Calculated properties

crystal  space group  system  functional  lattice constant a [Å]  lattice constant c [Å]  mean distance from the doped site to its 3 nearest neighbours [Å]  change in volume per atom [%]
trigonal hafnium platinum selenide (HfPtSe₄)  P-3m1  substitutional Sb on the Se site (next to 3 Pt), 6.25% Sb  rev-vdW-DF2  3.755  11.44  2.647  -0.090